Calculated properties

Task: estimate the DFT-HSE06 result for Sr3Ag2Mg2P4 (P-3m1, No. 164).
Answer: volume 23.4 Å³/atom

Task: estimate the rVV10 result for AgScSnO4 (I-4, No. 82).
Answer: volume 18.3 Å³/atom

Task: estimate the DFT-HSE06 result for ordered InAs0.5Sb0.5 (I-42d, No. 122).
Answer: volume 31.6 Å³/atom

Task: estimate the DFT (LDA) result for In3GaN2As2 (Amm2).
Answer: volume 19.5 Å³/atom

Q: What does DFT (LDA) give for 211 MAX phase V2AlC (-1% uniaxial strain parallel to [11-20])?
A: The volume is 11.4 Å³/atom.

Task: estimate the DFT-PBEsol result for α-SrUO4.
Answer: volume 13.5 Å³/atom

Q: What does r2SCAN+D3(BJ)-ATM give for Nb4N4SO3 (P1, No. 1)?
A: The volume is 11.6 Å³/atom.

Task: estimate the OFR2 result for NaMoCl6 (R-3) (+1% uniaxial strain along [0001]).
Answer: volume 24.0 Å³/atom

Q: What does DFT-r2SCAN give for LaYO3 (P6_3/mmc, No. 194)?
A: The volume is 16.7 Å³/atom.

Q: What does r2SCAN+SOC give for Zn2SnSiBiAs3 (P1, No. 1)?
A: The volume is 25.4 Å³/atom.

Task: estimate the DFT-PBEsol result for PtAgCuAl3 (Pmm2).
Answer: volume 16.9 Å³/atom

Q: What does DFT-r2SCAN give for Ca2SnTe3 (Immm, No. 71) (-1% uniaxial strain parallel to [010])?
A: The volume is 32.5 Å³/atom.

Q: What does MACE-MPA-0 (machine-learned potential) give for Rb4IrO4 (C2/m, No. 12)?
A: The volume is 22.7 Å³/atom.

Task: estimate the rVV10 result for InAlPAs (Pmm2, No. 25).
Answer: volume 25.2 Å³/atom

Task: estimate the DFT-r2SCAN result for Sr2PdGa3 (Pmm2).
Answer: volume 25.2 Å³/atom

Q: What does DFT-r2SCAN give for Tl3NbS4 (I-43m, No. 217)?
A: The volume is 28.9 Å³/atom.